At the r²SCAN+rVV10 level, one Xe atom on free-standing monolayer h-BN with a 16-atom hole (four rings, fused as in pyrene) whose 10 rim atoms each carry one H (side-asymmetric relaxed defect, upper side defined by convention) (remark: r2SCAN+rVV10 missed its lab check on the few such cases measured) shows an energy of the upper-side physisorbed state relative to the separated gas and sheet, negative if bound of -0.179 eV and an upper-side well-to-transition-state barrier for passage through the sheet of 0.043 eV. At the RPBE on rescaled r²SCAN geometries level, one O atom captured by the Al monovacancy in PtAl₂ (platinum dialuminide) in Fm3̄m (remark: not checked against measurements; the lowest interstitial has a host atom off its site, which may take a high barrier to reach; in the undisturbed crystal it would dissolve less, bind to vacancies more strongly and perhaps move faster) shows a log₁₀ cv for 50% O trapping at 100 °C (cv in vacancies per host atom) of -4.1, a log₁₀ cv for 50% O trapping at 400 °C (cv in vacancies per host atom) of -2.1 and a log₁₀ cv for 50% O trapping at 800 °C (cv in vacancies per host atom) of -1.2. At the r²SCAN level, the Ca–Be complex (Ca(Ga)–Be(Ga)) in α-gallium nitride (N↑ − N↓ equivalent to 1 μB at q = +1 and 0 μB at q = 0) (remark: one charge would lose its carrier to a band; from an extrapolated curve; such values missed their lab check) shows a relaxation energy in charge state +1, from the equilibrium geometry of charge state 0 of 0.60 eV and a Huang–Rhys factor in charge state +1, starting from the geometry of charge state 0 of 12. At the rev-vdW-DF2 level, the reaction NiCp(NO)* + H* → Ni(NO)* + CpH* on Al-terminated Ni2Al3(10-11) (remark: this method puts whole depositions too far uphill; a ligand is bound by another atom than usual) shows a ΔEr (each adsorbed species calculated separately) of -0.46 eV.